{"compound": "Y2PtN2", "space_group": "I4/mmm, No. 139", "method": "r2SCAN+rVV10", "B0 [GPa]": 169}
{"compound": "CaRu2O6", "space_group": "P-31m, No. 162", "method": "DFT (r2SCAN)", "B0 [GPa]": 111}
{"compound": "Be2GaGeSiN5", "space_group": "P21, No. 4", "method": "DFT (r2SCAN)", "B0 [GPa]": 215}
{"compound": "Cs3Li2CuTe3", "space_group": "P-1", "method": "r2SCAN+rVV10", "B0 [GPa]": 20}